LAK with a full core hole on r2SCAN geometries run on low-density a-InGaZnO4 (ρ = 5.24 g/cm³), O atom (neighbours Ga at 1.82 Å (which has 4 O), Ga at 1.85 Å (4 O), In at 2.29 Å (5 O)), defect-free, quenched sample 3, 1 eV broadening, energy scale calibrated to ZnO's measured peak (remark: such values missed their lab check; a learned potential made the glass) finished: onset of the O K-edge absorption (where the cross-section reaches 0.25 Mb) = 532.14 eV, centroid of the O K-edge absorption (over 528 to 548 eV) = 538.59 eV, peak energy of the O K-edge absorption (1st of 3 peaks) = 533.9 eV, peak energy of the O K-edge absorption (2nd of 3 peaks) = 537.0 eV, peak energy of the O K-edge absorption (3rd of 3 peaks) = 547.3 eV